DFT results

At the DFT-r2SCAN level, Cu$_{2}$SiSe$_{2}$S (space group Cmc2$_{1}$) shows a max. phonon frequency of 464 cm^-1, a highest zone-center longitudinal optical phonon frequency of 464 cm^-1, a mean vibrational frequency of 197 cm^-1, a T$_{D}$ derived from the average phonon frequency of 379 K, a width of the widest forbidden frequency range between phonon bands of 67 cm^-1 and a ZPVE of 36.7 meV per atom.
According to r2SCAN+U+rVV10, MnSn$_{2}$I$_{6}$ (manganese tin iodide) (space group P$\bar{3}$1m) has a max. phonon frequency of 166 cm^-1, a highest zone-center longitudinal optical phonon frequency of 162 cm^-1, a mean vibrational frequency of 78 cm^-1, a T$_{D}$ derived from the average phonon frequency of 149 K, a width of the widest forbidden frequency range between phonon bands of 0 cm^-1 and a ZPVE of 14.4 meV per atom.
At the DFT-r2SCAN level, RbIO$_{3}$ (space group R3m) shows a max. phonon frequency of 807 cm^-1, a highest zone-center longitudinal optical phonon frequency of 807 cm^-1, a mean vibrational frequency of 273 cm^-1, a T$_{D}$ derived from the average phonon frequency of 524 K, a width of the widest forbidden frequency range between phonon bands of 343 cm^-1 and a ZPVE of 50.8 meV per atom.
At the DFT-r2SCAN level, NaP (sodium phosphide) (space group P2$_{1}$2$_{1}$2$_{1}$) shows a max. phonon frequency of 404 cm^-1, a highest zone-center longitudinal optical phonon frequency of 397 cm^-1, a mean vibrational frequency of 196 cm^-1, a T$_{D}$ derived from the average phonon frequency of 375 K, a width of the widest forbidden frequency range between phonon bands of 60 cm^-1 and a ZPVE of 36.4 meV per atom.
According to r2SCAN+rVV10, Sr$_{2}$ZnSbP (space group P2$_{1}$/m) has a max. phonon frequency of 388 cm^-1, a highest zone-center longitudinal optical phonon frequency of 388 cm^-1, a mean vibrational frequency of 139 cm^-1, a T$_{D}$ derived from the average phonon frequency of 267 K, a width of the widest forbidden frequency range between phonon bands of 99 cm^-1 and a ZPVE of 25.9 meV per atom.
At the r2SCAN+U level, ZrV$_{3}$O$_{9}$ (zirconium vanadium oxide) (space group Cc) shows a max. phonon frequency of 1020 cm^-1, a mean vibrational frequency of 384 cm^-1, a T$_{D}$ derived from the average phonon frequency of 736 K, a width of the widest forbidden frequency range between phonon bands of 167 cm^-1, a ZPVE of 71.4 meV per atom and a heat capacity per unit mass at constant volume and 298 K of 0.617 J/(g K).
According to r2SCAN+U, CoInF5 (space group C2/c) has a max. phonon frequency of 645 cm^-1, a highest zone-center longitudinal optical phonon frequency of 645 cm^-1, a mean vibrational frequency of 261 cm^-1, a T$_{D}$ derived from the average phonon frequency of 500 K, a width of the widest forbidden frequency range between phonon bands of 17 cm^-1 and a ZPVE of 48.5 meV per atom.
According to r2SCAN+rVV10, ZnInAsTe (space group R3m) has a max. phonon frequency of 243 cm^-1, a highest zone-center longitudinal optical phonon frequency of 243 cm^-1, a mean vibrational frequency of 138 cm^-1, a T$_{D}$ derived from the average phonon frequency of 264 K, a width of the widest forbidden frequency range between phonon bands of 18 cm^-1 and a ZPVE of 25.6 meV per atom.
At the r2SCAN+rVV10 level, Ag$_{4}$HfTe$_{4}$ (silver hafnium telluride) (space group I$\bar{4}$2m) shows a max. phonon frequency of 196 cm^-1, a highest zone-center longitudinal optical phonon frequency of 195 cm^-1, a mean vibrational frequency of 101 cm^-1, a T$_{D}$ derived from the average phonon frequency of 194 K, a width of the widest forbidden frequency range between phonon bands of 23 cm^-1 and a ZPVE of 18.8 meV per atom.
At the DFT-r2SCAN level, UCo$_{2}$P$_{2}$ (uranium cobalt phosphide) (space group P4/nmm) shows a max. phonon frequency of 400 cm^-1, a mean vibrational frequency of 234 cm^-1, a T$_{D}$ derived from the average phonon frequency of 450 K, a width of the widest forbidden frequency range between phonon bands of 13 cm^-1, a ZPVE of 43.6 meV per atom and a heat capacity per unit mass at constant volume and 298 K of 0.264 J/(g K).
At the DFT-r2SCAN level, TmHg intermetallic (space group Pm$\bar{3}$m) shows a max. phonon frequency of 119 cm^-1, a mean vibrational frequency of 70 cm^-1, a T$_{D}$ derived from the average phonon frequency of 135 K, a width of the widest forbidden frequency range between phonon bands of 0 cm^-1, a ZPVE of 13.1 meV per atom and a heat capacity per unit mass at constant volume and 298 K of 0.134 J/(g K).
At the DFT-r2SCAN level, TiMoC$_{2}$ (titanium molybdenum carbide) (space group R3m) shows a max. phonon frequency of 739 cm^-1, a mean vibrational frequency of 452 cm^-1, a T$_{D}$ derived from the average phonon frequency of 867 K, a width of the widest forbidden frequency range between phonon bands of 92 cm^-1, a ZPVE of 84.0 meV per atom and a heat capacity per unit mass at constant volume and 298 K of 0.402 J/(g K).
According to DFT-r2SCAN, Ca(BF$_{4}$)$_{3}$ (space group P6$_{3}$/m) (remark: may be too low, without LO-TO splitting) has a max. phonon frequency of 1025 cm^-1.
At the DFT-r2SCAN level, ScCo2Sn (space group Fm-3m) shows a max. phonon frequency of 293 cm^-1, a mean vibrational frequency of 188 cm^-1, a T$_{D}$ derived from the average phonon frequency of 360 K, a width of the widest forbidden frequency range between phonon bands of 33 cm^-1, a ZPVE of 34.9 meV per atom and a heat capacity per unit mass at constant volume and 298 K of 0.329 J/(g K).
At the DFT-r2SCAN level, ScFe$_{4}$P$_{2}$ (scandium iron phosphide) (space group P4$_{2}$/mnm) shows a max. phonon frequency of 433 cm^-1, a mean vibrational frequency of 230 cm^-1, a T$_{D}$ derived from the average phonon frequency of 441 K, a width of the widest forbidden frequency range between phonon bands of 22 cm^-1, a ZPVE of 42.7 meV per atom and a heat capacity per unit mass at constant volume and 298 K of 0.471 J/(g K).
According to DFT-r2SCAN, CaMgO$_{2}$ (calcium magnesium oxide) (space group Pmmn) has a max. phonon frequency of 656 cm^-1, a highest zone-center longitudinal optical phonon frequency of 656 cm^-1, a mean vibrational frequency of 331 cm^-1, a T$_{D}$ derived from the average phonon frequency of 635 K, a width of the widest forbidden frequency range between phonon bands of 0 cm^-1 and a ZPVE of 61.6 meV per atom.